RhSn2 (Fm-3m, cubic) / GGA-PBEsol (remark: doubtful) / density of states within about 0.4 eV of the Fermi level 0.426 states/eV per atom
Hf2ZrIr6Pt3 (C2/m), -0.75% biaxial strain in the (001) plane / r²SCAN / density of states within about 0.4 eV of the Fermi level 0.461 states/eV per atom / energy relative to the unstrained cell 3.499 meV/atom / mean in-plane stress, positive in tension -4.906 GPa
HfTiNb2Se8 (C2/m, monoclinic) / r2SCAN+D3(BJ) / density of states within about 0.4 eV of the Fermi level 0.470 states/eV per atom / highest zone-centre vibration of the computed cell 295.8 cm⁻¹ / energy of mixing from HfNbSe4 and TiNbSe4 in the P2/m structure 3.824 meV/atom
Nb2V3Al (R-3m, rhombohedral) / BEEF-vdW / density of states within about 0.4 eV of the Fermi level 1.142 states/eV per atom
HfTaPt10 (C2/m, monoclinic), -3% biaxial strain in the (001) plane, other dimensions held / r2SCAN+D3(BJ) / density of states within about 0.4 eV of the Fermi level 0.664 states/eV per atom
Co9CuPd2 (Immm, orthorhombic) / GGA-PBEsol / density of states within about 0.4 eV of the Fermi level 1.100 states/eV per atom / spin polarisation near the Fermi level -70.27 % / shear modulus (Hill average) 99.75 GPa / Young's modulus (Hill average) 260.3 GPa / highest zone-centre vibration of the computed cell 266.3 cm⁻¹ / largest spin moment on one atom 1.751 μB
TaV2N3 (P31m, trigonal) / r²SCAN / density of states within about 0.4 eV of the Fermi level 0.488 states/eV per atom
NiAuSn4 (P4/mmm, tetragonal) / GGA-PBEsol / density of states within about 0.4 eV of the Fermi level 0.471 states/eV per atom / highest zone-centre vibration of the computed cell 162.5 cm⁻¹
ZrPb2 (P21/m) / vdW-DF-cx / density of states within about 0.4 eV of the Fermi level 0.435 states/eV per atom
CoSn2 (Fm-3m, cubic) / r2SCAN-L / density of states within about 0.4 eV of the Fermi level 0.693 states/eV per atom
Hf2ZrVZn2Ga2 (C222, orthorhombic) / HSE / density of states within about 0.4 eV of the Fermi level 0.462 states/eV per atom / highest zone-centre vibration of the computed cell 239.9 cm⁻¹ / energy of mixing from HfZrZnGa and HfVZnGa in the I-4m2 structure 29.45 meV/atom
SnGe6C (Pm, monoclinic) / GFN1-xTB (tight binding) / density of states within about 0.4 eV of the Fermi level 0.148 states/eV per atom / highest zone-centre vibration of the computed cell 489.2 cm⁻¹
Ta2Nb7 (C2/m) / WC / density of states within about 0.4 eV of the Fermi level 1.414 states/eV per atom
CoNi2Pt3Cu6 (C2/m, monoclinic) / r²SCAN / density of states within about 0.4 eV of the Fermi level 0.611 states/eV per atom / spin polarisation near the Fermi level -38.58 % / highest zone-centre vibration of the computed cell 271.4 cm⁻¹ / largest spin moment on one atom 2.057 μB / energy of mixing from CoPtCu2 and NiPtCu2 in the R-3m structure -0.622 meV/atom
Zr6C5 (C2/m, monoclinic) / r2SCAN+SOC / density of states within about 0.4 eV of the Fermi level 0.250 states/eV per atom
PtTeSe (P2/m, monoclinic) / DFT-LDA / density of states within about 0.4 eV of the Fermi level 0.353 states/eV per atom
Y6P3TeS2 (C2/m) / r²SCAN / density of states within about 0.4 eV of the Fermi level 0.327 states/eV per atom / highest zone-centre vibration of the computed cell 346.8 cm⁻¹ / energy of mixing from Y2PTe and Y2PS in the R-3m structure 33.28 meV/atom
Ti3Ta3C2N4 (P3m1, trigonal) / optPBE-vdW / density of states within about 0.4 eV of the Fermi level 0.393 states/eV per atom
Cd3SSe2 (C2/m, monoclinic) / GGA-PBEsol / density of states within about 0.4 eV of the Fermi level 0.244 states/eV per atom
Mg3Sr3As4P2 (P-62m, hexagonal) / r²SCAN (remark: doubtful: the cells may differ in a second way, such as a distortion that only some of them made, so their differences needn't come from the stated change) / density of states within about 0.4 eV of the Fermi level 0.158 states/eV per atom
Ta2Nb (C2/m, monoclinic) / optB88-vdW / density of states within about 0.4 eV of the Fermi level 1.355 states/eV per atom
Sc2ZrPdPt2 (C2/c, monoclinic) / WC / density of states within about 0.4 eV of the Fermi level 0.540 states/eV per atom
VTaC2 (P4mm, tetragonal) / HSE / density of states within about 0.4 eV of the Fermi level 0.340 states/eV per atom
Y3ZrTi2N6 (C2/m, monoclinic) / GGA-PBEsol / density of states within about 0.4 eV of the Fermi level 0.306 states/eV per atom / shear modulus (Hill average) 155.3 GPa / Young's modulus (Hill average) 377.4 GPa / highest zone-centre vibration of the computed cell 600.8 cm⁻¹ / energy of mixing from YTiN2 and YZrN2 in the R-3m structure 15.07 meV/atom / Poisson's ratio (Hill average) 0.215